Simulation summary

formula, space group, system, functional, result
CoNi2Os2Pt4, I4/mmm, -, r2SCAN, energy of formation -0.1 eV per atom
NaGa2Hf2N5, P63mc, -, r2SCAN, shear modulus 83 GPa; Young's modulus 211 GPa
Ni16GaSi31H, Cm, spin-restricted, r2SCAN, density 4.94 g/cm³; cohesive energy 4.89 eV/atom; states at Fermi level 0.277 per eV per atom
Cu3Si4O10(OH)2, P-1, -, r²SCAN+U+rVV10, "barrier to sliding 4.66 meV/Å²; barrier to sliding, at the harder gap if there are two 4.66 meV/Å²"
gamma-brass Pd2Zn11, -, -, r2SCAN, net moment 0.0 μB per atom
Rh3GaSb, P4/nmm, -, r2SCAN, density 10.20 g/cm³; energy above competing phases 7 meV/atom; cohesive energy 4.83 eV/atom; states at Fermi level 0.29 per eV per atom
actinium oxide, P-3m1, -, HSE06, energy above competing phases 8 meV/atom
LiAg3Ta4O12, R3, -, r2SCAN, bulk modulus 147 GPa